Task: estimate the mBEEF result for a tellurium substitutional on sulfur (Te_S) (next to 1 Ag, 2 Cr and 1 Ti) in Ag1 Cr1 S4 Ti1 (space group I2₁2₁2₁, No. 24) (substituted fraction x = 1/16).
Answer: calculated highest occupied to lowest unoccupied eigenvalue gap 0.128 eV

Q: What does HSE06 give for a neutral P interstitial in In2Al2N3P (space group Pm) (32-atom cell)?
A: The calculated highest occupied to lowest unoccupied eigenvalue gap is 0.000 eV.

Q: What does rVV10 give for Ga4 In4 Se5 Te3 (space group Pm, No. 6)?
A: The calculated highest occupied to lowest unoccupied eigenvalue gap is 0.022 eV.

Task: estimate the r2SCANh result for Ge substituting for P in TiP2O6F2 (space group P-3) (1 in 6).
Answer: calculated highest occupied to lowest unoccupied eigenvalue gap 0.000 eV

Q: What does r²SCAN give for a molybdenum substitutional on zinc (Mo_Zn) in zincblende zinc telluride (substituted fraction x = 1/16)?
A: The calculated highest occupied to lowest unoccupied eigenvalue gap is 0.831 eV.

Task: estimate the DD-PBE0 result for a selenium substitutional on chlorine (Se_Cl) in Cl6 K3 Y1 (space group R3̄, No. 148) (substituted fraction x = 1/24).
Answer: calculated highest occupied to lowest unoccupied eigenvalue gap 4.096 eV, total spin moment per cell 1 μB and maximum local spin moment 0.533 μB

Q: What does r2SCAN-L give for Ni5 U1 (space group F4̄3m, No. 216)?
A: The calculated highest occupied to lowest unoccupied eigenvalue gap is 0.000 eV.

Q: What does optB86b-vdW give for As1 In4 P2 Sb1 (space group P4̄m2, No. 115)?
A: The calculated highest occupied to lowest unoccupied eigenvalue gap is 0.000 eV.

Q: What does HSE06 give for a neutral calcium-on-barium antisite (Ca_Ba) in Ba1 Ca3 Pd1 (space group I4mm, No. 107) (supercell of 25 atoms)?
A: The calculated highest occupied to lowest unoccupied eigenvalue gap is 0.000 eV.

Q: What does vdW-DF3-opt2 give for L12 Pd₃Sn (space group Pm3̄m, No. 221)?
A: The calculated highest occupied to lowest unoccupied eigenvalue gap is 0.000 eV.

Task: estimate the HSE06 result for a neutral As vacancy (3-fold site) in LaAs5 (space group P21/m) (36-atom cell).
Answer: calculated highest occupied to lowest unoccupied eigenvalue gap 0.000 eV

Task: estimate the GAM result for Ge2 Si1 Sn1 (space group P4̄m2, No. 115).
Answer: calculated highest occupied to lowest unoccupied eigenvalue gap 0.170 eV